DFT results

1. orthorhombic Co1 Hf1 Si3(100) surface (space group Cmmm, no. 65), film 7.6 angstroms in thickness: PET-OMat-S (machine-learned potential) surface formation energy 1.68 J/m^2
2. orthorhombic Ag1 Ba1 S2 Sc1 Se1(110) surface (space group Cmcm, no. 63), film 3.8 angstroms in thickness: DFT-PBEsol surface formation energy 0.65 J/m^2
3. tetragonal In1 Nb5(110) surface (space group P4/mmm, no. 123), film 4.8 angstroms in thickness: PET-OMAD-S (machine-learned potential) surface formation energy 1.81 J/m^2
4. chalcopyrite LiAlTe₂(110) surface, film 15.7 angstroms in thickness: HISS (remark: doubtful: it includes the strain energy of another functional's geometry) surface formation energy 0.40 J/m^2